Calculated properties

AsHfTh (#139) by DFT (r2SCAN) -> formation energy -0.91 eV/atom
ordered Rb0.375K0.625NbN2 (#7) by DFT (r2SCAN) -> net magnetic moment 0.00 μB/atom
Mg2O7V2 (#12) by hybrid DFT (HSE06) -> calculated least direct gap 4.19 eV
Ti2AgN (P63/mmc) by DFT (r2SCAN) -> density 6.68 g/cm³, cohesive energy 5.27 eV/atom, states at Fermi level 0.301 per eV per atom